{"formula": "hydroxylated α-cristobalite SiO2(101) (single silanols, 4.9 OH/nm²)", "case": "band of the Si-O stretch of OH bonded to Si (one mode per cell) at the reacting site after the step O-H* + Ru(EtCp)(dmpd) → O-Ru(EtCp)* + Hdmpd (dmpd = 2,4-dimethylpentadienyl), slab model with a cell area of 1.6 nm²", "xc": "rev-vdW-DF2", "remark": "not checked against measurements; the product may have lower forms", "infrared intensity (per cell, field normal to the surface) [km/mol]": 45}